Simulation summary

Task: estimate the HSE06 result for a Br dopant on an O site (BrO) (site 3 of 4) in CaGa<sub>4</sub>O<sub>7</sub> in C2/c (sublattice concentration 1/14).
Answer: calculated widest band gap in the vicinity of the Fermi level 3.813 eV and calculated E<sub>LUMO</sub> − E<sub>HOMO</sub> 0.000 eV

Task: estimate the PBEsol result for Zr substituting for Ir in Nb3Ir in Pm-3n (1 in 8).
Answer: average DOS within approximately ±0.4 eV of the Fermi level 0.824 states/eV per atom

Task: estimate the HSE06 result for the (110) surface of Ca3Mg4La in P4/mmm (13.8 Å film).
Answer: calculated electronic band gap 0.0 eV

Q: What does HSEsol give for a (001)-oriented surface of LaAgCu in C2/m (11.5-Å-thick slab)?
A: The average DOS within approximately ±0.2 eV of the Fermi level is 0.521 states/eV per atom.

Q: What does HISS give for a 2D slab of BiAsSe<sub>3</sub> in R3m (layer number N = 1)?
A: The E<sub>vac</sub> − E<sub>VBM</sub> is 6.3 eV.

Q: What does PBEsol+D3 give for NaBi2 in Fd-3m (remark: doubtful)?
A: The average DOS within approximately ±0.4 eV of the Fermi level is 0.303 states/eV per atom.

Task: estimate the PET-OMat-S (machine-learned potential) result for a neutral N vacancy (VN) (next to 3 Sc and 3 Zr) in Sc<sub>3</sub>ZrSn<sub>2</sub>N<sub>2</sub> in P3m1 (32-site supercell, all Δμ = 0 relative to the elemental phases).
Answer: ΔE<sub>f</sub> 4.5 eV

Task: estimate the HSE06+D3(BJ) result for a vanadium dopant on a Ti site in 1T-TiTe<sub>2</sub> (sublattice concentration 1/9).
Answer: total spin moment m<sub>s</sub> of the cell 2.233 μ_B and largest single-site spin moment (m<sub>max</sub>) 2.262 μ_B